Calculations on YNi₂Si₂ [I4/mmm] with DFT-PBE yield an electronic density of states near the Fermi level (within about 0.2 eV) of 0.609 states/eV per atom. With DFT (LDA), we obtain for the (110) diamond cubic silicon surface (hydrogen-terminated film, 3.8 Å thick) an EA of 3.19 eV. With DFT-r2SCAN, we obtain for the (112̄0) ScCuTe₂ surface [P3m1] (6.4 Å thick layer) an IP of 5.03 eV. In experiments on Cu3Se2 (P-421m), a = 6.402, c = 4.276 Å (umangite, tetragonal). With DFT-PBEsol, we obtain for umangite (Cu₃Se₂) an a-axis length of 6.238 Å and a cell parameter along the c axis of 4.333 Å. With WC, we obtain for the (010) CdSbS₂Br surface [C2/m] (7.8 Å thick layer) an EA of 4.24 eV. With DFT-PBE, we obtain for Sr₈GaHg₇ [Fd3̄m] (dopants far apart) an electronic density of states near the Fermi level (within about 0.4 eV) of 0.676 states/eV per atom and a defect–defect interaction energy (negative if attractive) of -0.004 eV. Calculations on the point defect F_{O} in baddeleyite-type TaNO (on 1 of 8 sublattice sites) with DFT-PBE yield a substitution energy of 0.62 eV. With PBE+D3(BJ), we obtain for the (0001) surface of alpha-quartz GeO2 [P3121] (13.4 Å film) (remark: doubtful: it includes the strain energy of another functional's geometry) a surface formation energy of 0.64 J m-2.